First-principles data

HfTiV4H8 (I-4); LAK (remark: doubtful: it includes the strain energy of another functional's geometry); energy of mixing ΔE_mix (reference states: HfV2H4 and TiV2H4, both in space group I41/a) 1.659 meV per atom